Computed values

Crystal, Space group, Functional, Result
Ca1 Cd2 Pb2 Sr1, P3m1, r2SCAN meta-GGA, real dielectric function ε1(633 nm) 14; imaginary part of the dielectric function at 633 nm 52
Cs2CuBr4, Pnma, r2SCAN+rVV10, total magnetic moment per atom 0.00 μ_B/atom
Ca2 Pd3 Y1, Cmmm, r2SCAN meta-GGA, interband ε2 at 3 eV 5.5; interband ε2 at 5 eV 5.8
Er1 In3 Sc2 Se6, C2/m, r2SCAN+rVV10, CBM effective mass 0.98 mₑ
Ba2Pd6ZnB, R-3m, r2SCAN meta-GGA, "colour parameter L* 78; CIELAB a* (+ red, − green) 1; CIELAB b* (+ yellow, − blue) 4; C* (CIELAB color) 4"
B2 Ga1 Ni5, Immm, r2SCAN meta-GGA, calculated Eg 0.00 eV
Ag2 Mg3 Zn4, C2/m, r2SCAN meta-GGA, mean atomic volume 17.2 Å³/atom
Cd1 K2 O12 Pu3, P2/c, r2SCAN meta-GGA, mean atomic volume 16.1 Å³/atom
GdMnTeO6, C2/c, r2SCAN+U, absolute value of eQV_zz/h at the manganese nucleus 42.2 MHz; highest pure quadrupole resonance frequency of manganese 12.3 MHz; tellurium electric field gradient (Vzz) 6.44 ×10²¹ V/m²; EFG asymmetry (Te) 0.03
Fe1 Ni1 Pt3, C2/c, r2SCAN meta-GGA, total magnetic moment per atom 1.05 μ_B/atom
C20H28CoNa2O26, P-1, r2SCAN+U+rVV10, sodium electric field gradient (Vzz) 0.97 ×10²¹ V/m²; EFG asymmetry (Na) 0.35; absolute value of eQV_zz/h at the sodium nucleus 2.44 MHz; highest pure quadrupole resonance frequency of sodium 1.24 MHz; cobalt electric field gradient (Vzz) 9.97 ×10²¹ V/m²; EFG asymmetry (Co) 0.39
As3 La2 Pt4 Zn1, P-4m2, r2SCAN meta-GGA, closest Pt–As contact distance 2.47 Å; closest Pt–Zn contact distance 2.52 Å; closest La–Pt contact distance 3.30 Å